Calculated properties

With PBE+D3, we obtain for BeCl2 (space group Fm-3m) a lowest optical phonon at the zone centre (negative if imaginary) of -308.7 cm⁻¹ and a mean electronic relative permittivity of 4.544.

Calculations on ordered PdGe$_{0.25}$Si$_{0.75}$ (space group R3, no. 146) with PET-OMat-S (machine-learned potential) yield an elastic constant C11 of 179.8 GPa, an elastic constant C12 of 112.3 GPa, an elastic constant C13 of 113.2 GPa, an elastic constant C33 of 147.6 GPa and an elastic constant C44 of -0.13 GPa.

With PET-OMAD-S (machine-learned potential), we obtain for CN$_2$Ta$_6$ (space group P312, no. 149) (-1.6% isotropic strain within the (10$\bar{1}$0) plane) a volume of 13 Å³ per atom.

Calculations on Ba$_2$O$_6$TaTi (space group P4/mmm, no. 123) (-2% isotropic strain within the (001) plane) with PBE+rVV10L yield a density of states within about 0.2 eV of the Fermi level of 0.229 states/eV per atom, an energy relative to the unstrained cell of 13.47 meV/atom and a mean in-plane stress, positive in tension of -8.126 GPa.

With PBE+D3(BJ), we obtain for ordered W$_{0.5}$Mo$_{0.5}$S$_{1.5}$Se$_{0.5}$ (space group P3m1, no. 156) (uniaxial [0001] strain of -4.5%, laterally clamped) a theoretical smallest direct gap of 1.128 eV.

Calculations on CoFeNi$_4$Pt$_2$ (space group Pmmm, no. 47) (+1.6% isotropic strain within the (001) plane) with LDA yield a volume of 12 Å³ per atom.

With TPSS, we obtain for α-C$_2$SiTi$_3$ (uniaxially strained by +1% along [1$\bar{1}$00]) a density of states within about 0.4 eV of the Fermi level of 0.307 states/eV per atom.

Calculations on GeSc$_2$Se$_2$Te$_2$ (space group R$\bar{3}$m, no. 166) (pressure: 4 GPa) with LDA yield a density of states within about 0.2 eV of the Fermi level of 0.872 states/eV per atom.

Calculations on orthorhombic GeS (space group Pnma, no. 62) (-1.5% biaxial strain in (100), no Poisson relaxation) with LDA yield an electron effective mass of 0.23 electron masses.

Calculations on wurtzite GaN (space group P63mc) (-1% uniaxial strain along [0001]) with PBEsol (remark: doubtful) yield a mean transverse strain of 0.203 %.

In the lab, unstrained HfO4Si (amorphous) shows a band gap of 6.0 eV. With GW (G0W0 from PBE), we obtain for HfO$_4$Si (space group Cmmm, no. 65) (+2.4% biaxial strain in (100), no Poisson relaxation) a theoretical band gap of 3.6 eV.

Calculations on L1₁-ordered CuPt (-1% isotropic strain within the (0001) plane) with PBE yield a volume of 14 Å³ per atom.

With WC, we obtain for Ba$_2$O$_6$SnZr (space group P4/mmm, no. 123) (uniaxial [100] strain of +1%, laterally clamped) an electron effective mass of 0.29 electron masses.

With r2SCAN, we obtain for PbSi$_3$ (space group Fmm2, no. 42) a theoretical band gap of 0.0 eV.

Calculations on alpha-Bi$_2$O$_5$Se (-4.5% isotropic strain within the (100) plane) with LDA yield a hole mass (harmonic mean over directions) of 2.055 m_e.

Calculations on Co$_3$Fe$_4$Ni (space group Pmm2, no. 25) (+2% isotropic strain within the (010) plane) with WC yield a theoretical band gap of 0.0 eV.

When unstrained AlN (zinc blende, F-43m) is measured, the band gap is 5.34 eV (indirect). With GW (G0W0 from PBE), we obtain for zinc-blende AlN (+2% isotropic strain within the (111) plane) a theoretical band gap of 4.5 eV.

Calculations on tetragonal ClOY (+4.5% biaxial strain in (110), no Poisson relaxation) with rSCAN yield a theoretical band gap of 5.3 eV.

With PBEsol, we obtain for CdO$_3$Sn (space group R32, no. 155) (-1.5% isotropic strain within the (0001) plane) an energy relative to the unstrained cell of 5.327 meV/atom and a mean in-plane stress, positive in tension of -4.445 GPa.

With PBE+U, we obtain for CrFe$_2$Li$_3$O$_6$ (space group C2/m, no. 12) a theoretical gap between filled and empty bands at the mesh's k-points, which can be wider than the band gap (0 if under 0.1 eV) of 2.28 eV.

Calculations on Zr2CN (space group R-3m) (+1% biaxial strain in the (0001) plane) with LAK yield a density of states within about 0.2 eV of the Fermi level of 0.234 states/eV per atom and a mean Fermi velocity of 8.696 10⁵ m/s.

With PBEsol, we obtain for ordered Sc$_{0.8}$In$_{0.2}$N (space group I4/m, no. 87) a formation energy of -1.6 eV per atom.

With WC, we obtain for ordered In$_{0.5}$Ga$_{1.5}$NAs (space group Pm, no. 6) (uniaxially strained by -0.5% along [010]) a theoretical band gap of 0.0 eV.

With RPBE, we obtain for ordered AlAs$_{0.25}$Sb$_{0.75}$ (space group Cm, no. 8) a hole mass (harmonic mean over directions) of 0.202 m_e.